First-principles data

| Crystal | Space group | Case | Theory | Remark | Result |
|---|---|---|---|---|---|
| layer of adsorbed CN on silicon-terminated NbSi₂ (101̄2) | - | lateral cell area: 1.53 nm² | r²SCAN+rVV10//rev-vdW-DF2 | not checked against measurements; the surface itself rearranges; at best metastable in rev-vdW-DF2; may be far too high, as forms that rebuild the surface were set aside | Ē_f per adsorbate (θ = 13.0 nm⁻², zero of energy: CH₄(g), NH₃(g), H₂(g)) 2.91 eV |
| amorphous HfO2 with 6.7 OH per nm² | - | reaction O-H* + HfCp(NMe2)3 → O-Hf(C5H5)(NMe2)2* + HNMe2 (HfCp(NMe2)3 = (cyclopentadienyl)tris(dimethylamido)hafnium) at a full inhibitor layer of ethanol (bound by EtOH + OH* → C2H5O* + H2O; 5.9 per nm²), 1.19 nm² cell | optB88-vdW//r²SCAN+rVV10 | not checked against measurements; a surface atom is drawn up, over an unknown barrier; one patch of a glass that a learned potential made | ΔE_rxn (separated reactants → adsorbed products) 0.86 eV; E(separated products) − E(separated reactants) 0.47 eV |
| ceria (CeO2) | Fm-3m | interstitial C | r²SCAN with HSE06 band edges | a lower state may be missing; such peaks were too low in GaN | PL band maximum ħω_max for radiative capture of a VBM hole in charge state +3 1.88 eV |
| α-cristobalite SiO2(101) with 4.9 single silanols per nm² | - | Hf atom (in Cl3H2HfO3Si; bonded to O and 3 Cl, and to O of the surface) of the adsorbed product of the step Si-O-H* + HfCl4 → Si-O-HfCl3* + HCl (earlier: SiCl4 binds at O-H and loses Cl as HCl, then H2O replaces the grafted group's Cl with OH, releasing HCl (three times)), coverage 0.61 per nm² | PBEsol ΔSCF on r²SCAN+rVV10 geometries | its lab check passed, but had no case like this; its calibration, in a metal, may not carry over; the product may have lower forms; less sure for a transition metal in a compound | hafnium 4f7/2 ionisation energy referred to the adsorbate-free surface's vacuum level after calibration against a single measured line 22.63 eV |
| H at an interstitial site in amorphous In-Zn oxide (In:Zn = 2:1 at. ratio) | - | 168-atom supercell, sample 5 | HSE06 hybrid DFT | a learned potential made the glass; the activation energy is too high, to judge by measurements | minimax barrier for long-range diffusion starting at the lowest-energy site, charge state +1 1.39 eV |
| formation of [WO₂(H₃SiO₄)(OH)(H₂O)₂] and H₂O from [WO₂(OH)₂(H₂O)₂] and H₄SiO₄ in aqueous solution | - | ligand, in any protonation state: silicate | DLPNO-CCSD(T)/CBS//B3LYP-D4 plus ωB97M-V/SMD solvation with no outer waters | not checked against measurements, and ωB97M-V/SMD's mean absolute error on binding constants is 8.1 log units | log Keq at 25 °C 1.9 |
| BCl3 adsorbed on Si(100)-(2×1), with one H on each dimer atom | - | coverage 0.85 per nm², intact | r²SCAN+rVV10 | - | distortion energy of the surface on adsorption 0.01 eV; deformation energy of the adsorbate 0.00 eV; interaction energy (E_int) of the distorted fragments, adsorbate and surface -0.27 eV; ΔEc,nl on adsorption (nonlocal dispersion term) -0.20 eV; ΔZPVE upon adsorption 0.01 eV; highest harmonic ν̃ of the adsorbate 945 cm⁻¹ |
| HfO₂, tetragonal, S.G. P42/nmc, 6.25% of cation sites occupied by Te | - | zero external stress, random alloy modelled by one Hf₃₀Te₂O₆₄ SQS | r2SCAN meta-GGA | not checked against measurements; the tetragonal cell is distorted, and is tetragonal only on average | shortest cell edge in the pseudocubic setting 5.092 Å; intermediate axis length of the pseudocubic unit cell 5.100 Å; longest cell edge in the pseudocubic setting 5.221 Å |
| Y-Ga compound YGa₂ | P6/mmm, no. 191 | geometry optimized at the r²SCAN level | LAK | the lattice has imaginary phonons at 295 K in one or more functionals | ρ₀λ product along a (constant mean free path approximation) 14.2 ×10⁻¹⁶ Ω m²; (ρ₀λ)_c, constant mean free path 17.8 ×10⁻¹⁶ Ω m²; ρ×λ figure of merit (constant mean free path, from the isotropic average of the conductivity tensor) 15.2 ×10⁻¹⁶ Ω m² |
| amorphous In-Ga-Zn oxide (In:Ga:Zn = 3:2:1) | - | O atom (neighbours In at 2.06 Å (which has 4 O), In at 2.15 Å (4 O), In at 2.24 Å (6 O); 3.65 Å from the defect) at an O vacancy holding one H (charge 0; as H on metal; the missing O was bonded to 1 In, 2 Ga and 1 Zn; nearest metals In at 1.8 Å, Ga at 2.0 Å, Zn at 2.2 Å, Ga at 2.5 Å and Ga at 3.5 Å) | HSE06 on r²SCAN geometries | a learned potential made the glass; it may ionize in a larger cell; this form is never the stable one in HSE06 | s-like net spin within the atom's PAW radius 0.006 electrons; on-site p spin magnetisation within the PAW radius 0.053 electrons |
| the gas-phase reaction TiI4 + H2 → TiHI3 + HI | - | - | transition-state theory on CCSD(T)//PBE0-D3(BJ) | not checked against measurements | log10 of the pseudo-first-order rate constant in s⁻¹ at 100 Pa of co-reactant and 200 °C -13.9; log10 of the pseudo-first-order rate constant in s⁻¹ at 100 Pa of co-reactant and 300 °C -10.6; log10 of the pseudo-first-order rate constant in s⁻¹ at 100 Pa of co-reactant and 400 °C -8.3 |
| InGaZnO₄ (amorphous, low density, 4.75 g/cm³) | - | O atom (bonded to 2 In, 1 Ga and 1 Zn; 3.06 Å from the defect) at an O vacancy holding one H (charge +1; as H on metal; the missing O was bonded to 3 In; nearest metals In at 2.2 Å, In at 2.2 Å, In at 3.0 Å, Zn at 3.2 Å and In at 3.7 Å) | HSE06 on r²SCAN geometries | such values missed their lab check; a learned potential made the glass | ¹⁷O quadrupole coupling C_Q (eQV_zz/h) -3.36 MHz |
| clean CoSi₂(111) with the surface stacking sequence Si/Co/Si | - | Cl atom (bonded to Ti; Cl-Ti 2.24 Å) of intact adsorbed TiCl4, coverage = 0.91/nm2 | PBEsol ΔSCF on r²SCAN+rVV10 geometries | its lab check passed, but had no case like this; at best metastable, as a reacted form is lower | Cl 2p3/2 core-level binding energy (CLBE, Fermi-level reference, aligned to one measured peak) 197.97 eV |
| perovskite-phase SrTiO₃ with Zn occupying 1 of the Ti sites and La occupying 2 of the Sr sites in 4 formula units | - | lowest-energy configuration found, zero stress, space group P1, pseudocubic axes with a ≤ b ≤ c | r²SCAN+rVV10 | not checked against measurements | cell parameter a 3.914 Å; b 3.923 Å; c lattice parameter 3.926 Å; V per formula unit 60.28 Å³; average cation–anion–cation bond angle between linked octahedra 161.6 °; greatest deviation of any interaxial angle from 90° 0.2 ° |
| pristine Mo(110) | - | surface Mo atom (bonded to 10 Mo, and to Cl of the adsorbate; 0.1 Å above the adsorbate-free surface's top heavy atom; one of 4 alike) beside intact adsorbed TaCl5, coverage = 0.89/nm2 | r²SCAN on r²SCAN+rVV10 geometries | at best metastable, as a reacted form is lower | ground-state partial charge on Mo from Bader analysis 0.06 e; Bader charge on core-ionised Mo, counting the hole's positive charge -0.35 e; initial-state ΔBE(Mo 3d5/2) range across like atoms (max − min) 0.16 eV |
| neutral loss of CO on electron ionization of gaseous IrI(CO)₃ (products: IrI(CO)₂⁺ + CO + 2 e⁻) | - | - | ωB97M-V//ωB97X-D3(BJ) | not checked against measurements | thermodynamic threshold (T = 0 K) 10.48 eV |
| interstitial O in amorphous In-Ga oxide (In:Ga = 1:5) | - | at a site where it rests at charge 0 as a peroxide ion, with O bonded to Ga at 1.88 Å, In at 2.13 Å, and O bonded to Ga at 1.86 Å, Fermi level at the conduction band minimum, against ½O2 | r2SCAN meta-GGA | a learned potential made the glass; not checked against measurements, and a related check on crystals missed; one site in one model | formation energy of the defect in the 0 charge state 0.88 eV |
| nickel silicide (NiSi₂) | Fm3̄m, no. 225 | unsupported (111) film with a thickness of 1.24 nm, made, 12 atomic layers thick, terminated on each side by Si 0.78 Å above the next Ni plane before relaxation, ordered top-side Cl adsorption at 8×10¹⁴ atoms/cm², [101̄] transport at 300 K | PBEsol on rescaled r²SCAN geometries | not checked against measurements | ballistic conductance per unit width at E − EF = -0.2 eV 8.04 G₀/nm; ballistic conductance per unit width at E − EF = -0.1 eV 7.64 G₀/nm; ballistic conductance per unit width at E − EF = +0.1 eV 8.19 G₀/nm; ballistic conductance per unit width at E − EF = +0.2 eV 8.88 G₀/nm |
| gas-phase dissociative electron attachment e⁻ + GeCl(NMe2)2 → GeCl(NMe2) + NMe2⁻ | - | - | r²SCAN-D4//ωB97X-D3(BJ) | not checked against measurements | thermodynamic threshold (T = 0 K) 0.50 eV |
| BFCl⁻ + H dissociation channel of electron attachment to an isolated BHFCl molecule | - | - | r²SCAN-D4//ωB97X-D3(BJ) | not checked against measurements | thermodynamic threshold (T = 0 K) 3.18 eV |
| gaseous Ti(CF3)(OMe)3⁻ | - | doublet, anion of: trimethoxo(trifluoromethyl)titanium | ωB97X-D3(BJ) | - | centre-to-ligand Ti–C distance 2.231 Å; shortest Ti–O bond length (central atom to ligand) 1.879 Å; maximum centre-to-ligand Ti–O distance 1.908 Å; smallest angle subtended at titanium by its carbon and oxygen neighbours 103 °; maximum C–Ti–O valence angle 105 °; O-Ti-O bond angle (min.) 109 ° |
| amorphous In-Ga-Zn oxide (In:Ga:Zn = 5:1:6) | - | O atom (neighbours Ga at 1.87 Å (which has 4 O), Zn at 2.06 Å (4 O), In at 2.16 Å (6 O), In at 2.26 Å (5 O)), defect-free, quenched sample 2, 1 eV broadening, energy scale calibrated to ZnO's measured peak | LAK with a full core hole on r²SCAN geometries | such values missed their lab check; a learned potential made the glass | leading-edge position of the O K-edge XAS at σ_abs = 0.25 Mb 532.06 eV; E_centroid (O K-edge XAS, 528–548 eV) 538.75 eV; location of the 1st of 2 maxima in the O K-edge absorption cross-section 534.5 eV; energy position of oxygen K-edge XANES peak 2 of 2 538.7 eV |
| Cd-doped InP (F-43m, 3.1×10²⁰ cm⁻³, 1.56% of In sites substituted) | - | neutral dopants in a periodic supercell, lattice constants fixed at the undoped r2SCAN+rVV10 values, without SOC | r2SCAN meta-GGA | not checked against measurements | zone-folding-corrected Fermi velocity ratio vF(doped)/vF(undoped band) 0.96; unfolded-band spectral weight at kF 92 %; site-projected band weight on Cd (Fermi surface) 2.0 %; wavefunction weight of the undoped band on the replaced atom at kF 0.4 % |
| rhombohedral AlF₃ | - | Hf(Al) | DD-RSH-CAM | this charge state isn't settled | d_min(Hf–F), q = +1 1.96 Å; off-centre displacement of the Hf atom at charge +1 0.00 Å; d_min(Hf–F), q = 0 2.03 Å; off-centre displacement of the Hf atom at charge 0 0.01 Å; d_min(Hf–F), q = -1 1.92 Å; off-centre displacement of the Hf atom at charge -1 0.57 Å |